Computed values

Formula & Space group & Theory & Result \\
\hline
Tl2AgPdCl6 & I4/m, No. 87 & r2SCAN+rVV10 & net magnetization 0.1 Bohr magnetons per atom \\
Mg2Ni3Ga & P63/mmc & DFT-r2SCAN & worst-axis resistivity scaling figure of merit ρ_0 × λ 20.1 ×10⁻¹⁶ Ω m² \\